crystal & space group & system & theory & remark & result \\
\hline
orthorhombic Ca$_5$MgGa$_2$ & Fmmm, No. 69 & - & r²SCAN & - & mean density of states in a window of roughly ±0.4 eV centred on E$_F$ 0.830 states/eV per atom \\
trigonal LiSrZnF$_6$ (11$\bar{2}$0) & P312, No. 149 & 5.1 Å thick layer & HSE12s & doubtful: it includes the strain energy of another functional's geometry & surface energy 0.33 J/m2 \\